Computed values

Crystal & Space group & Case & observed & Functional & Remark & Result \\
\hline
magnesium phosphide (11$\bar{2}$0) & P$\bar{3}$m1 & 8.3 Å thick film & bulk Mg3P2 (Ia-3): band gap = 1.6 eV (approximate value) & PBE0@PBE & - & theoretical band gap 2.3 eV \\
ordered Ge$_{0.5}$Si$_{2.5}$N$_{4}$ & Pm & O$_{N}$ center (site 6 of 8), sublattice concentration 1/24 & - & r2SCAN & - & lattice constant a 7.661 Å; lattice constant b 2.959 Å; lattice constant c 7.674 Å; mean distance from the doped site to its 3 nearest neighbours 1.817 Å; change in volume per atom 0.723 % \\
thorium dodecaboride (001) & Fm$\bar{3}$m & 7.6 Å thick film & - & r2SCAN+SOC & - & work function 5.0 eV \\
Sc$_{3}$InGa$_{2}$N$_{6}$ & R3 & - & - & MACE-MPA-0 (machine-learned potential) & - & shear modulus (Hill average) 47.63 GPa; Young's modulus (Hill average) 125.7 GPa; highest zone-centre vibration of the computed cell 557.6 cm⁻¹; energy of mixing from ScInN2 and ScGaN2 in the P3m1 structure -9.755 meV/atom; Poisson's ratio (Hill average) 0.319; longitudinal speed of sound in a polycrystal 6.131 km/s \\
B2NP & R3m & (11-20) surface, 7.2 Å film & - & PBE & - & electron affinity 4.8 eV \\
V$_{3}$B$_{4}$ & Immm & - & - & r2SCAN & - & density of states within about 0.2 eV of the Fermi level 0.378 states/eV per atom \\
In2Al2P3As & Amm2 & neutral Al vacancy (next to 2 As and 2 P), 32-atom cell, from the pure elements & - & MACE-MPA-0 (machine-learned potential) & - & formation energy 3.4 eV \\
nickel disilicide (111) & Fm$\bar{3}$m & 12.6 Å thick film & - & PBE & - & density of states within about 0.2 eV of the Fermi level 0.322 states/eV per atom \\
GeSi$_{2}$N$_{4}$ & Imma & S$_{N}$ center (next to 1 Ge and 3 Si), sublattice concentration 1/16 & - & r2SCAN & doubtful & substitution energy 4.3 eV \\
NiCu & C2/m & - & - & PBEsol & - & formation energy 0.0 eV/atom \\
Cr3Si-type Nb$_{3}$Sb & - & Ge$_{Sb}$ center, sublattice concentration 1/8 & - & PBEsol & - & density of states within about 0.4 eV of the Fermi level 0.817 states/eV per atom \\
ordered HfGe$_{0.5}$Si$_{1.5}$ (100) & C2 & 8.8 Å thick film & - & PBEsol & - & surface energy 1.9 J/m2 \\
Ge2BiSbTe5 & Cm & neutral Te vacancy (site 4 of 5), 36-atom cell, from the pure elements & - & LDA & doubtful: it includes the strain energy of another functional's geometry & formation energy 1.6 eV \\
Ga$_{3}$PAsSb & Imm2 & - & - & HSEsol & - & theoretical smallest direct gap 1.164 eV \\
CsCl-type MgAu & - & neutral Mg$_{Au}$ center, supercell of 32 atoms & - & LDA & - & density of states within about 0.4 eV of the Fermi level 0.289 states/eV per atom \\
VCoSi (110) & F$\bar{4}$3m & 7.7 Å thick film & - & PBE & - & mean distance to the nearest neighbour 2.268 Å; distance between the film's outermost nuclei 5.665 Å; shortest distance between two atoms 2.247 Å \\